First-principles data

r²SCAN+rVV10 run on free-standing ZrO₂ slab (parent phase: non-polar orthorhombic Pbcn, orientation: (011), cation layers: 7), pristine surface, indexed using lattice parameters 5.0, 5.6 and 5.2 Å (remark: not checked against measurements; the Pbcn crystal isn't quite a minimum; it may have no barrier to the lower form; only metastable) finished: interlayer spacing between cation layers 1 and 2 (numbered from the surface, averaged over both faces) = 1.857 Å, interlayer spacing between cation layers 2 and 3 (numbered from the surface, averaged over both faces) = 1.623 Å
r²SCAN ΔSCF on r²SCAN+rVV10 geometries run on bare CoSi2(111), ending in a Si-Co-Si trilayer, I atom (bonded to Si and Co of the surface; one of 2 alike) of reacted SiI4 (split into I2Si (on Co and Si) and 2 × I (on Co and Si)), coverage 0.91 per nm² (remark: its lab check passed, but had no case like this; other products may be lower) finished: binding energy of the I 3d5/2 photoemission line (zero at the Fermi level, calibrated using one measured line) = 619.51 eV
r²SCAN run on amorphous indium gallium zinc oxide with an atomic ratio of In:Ga:Zn = 1:4:1, O atom (bonded to 3 Ga at 1.87 to 1.89 Å), no defects, quench #5 (remark: such values missed their lab check; a learned potential made the glass) finished: ¹⁷O NMR quadrupolar coupling parameter C_Q = 5.95 MHz, electric-field-gradient (EFG) asymmetry η = 0.35
r²SCAN run on amorphous oxide of In and Ga in the atomic ratio 3:1, In atom (bonded to 6 O at 2.10 to 2.27 Å), no defects, quench #7 (remark: such values missed their lab check, which had only other elements; a learned potential made the glass; the sign means little, as η is near 1) finished: ¹¹⁵In NMR quadrupolar coupling parameter C_Q = -169 MHz, electric-field-gradient (EFG) asymmetry η = 0.93